Task: estimate the DFT-r2SCAN result for cubic Au₇Ge (space group No. 225).
Answer: bulk modulus 139 GPa

Q: What does r2SCAN+rVV10 give for monoclinic SnIrS₄ (space group No. 10)?
A: The bulk modulus is 55 GPa.